Formula  Space group  measured  Functional  D(E) averaged from about 0.4 eV below to about 0.4 eV above E_F [states/eV per atom]  Spin polarization near the Fermi level [%]  Highest spin magnetic moment among all atomic sites [Bohr magnetons]
L12 Ni3Mn  Pm-3m  ordered moment = 3.2 μB (for Mn, ordered alloy)  HSE06  0.299  -29.39  3.840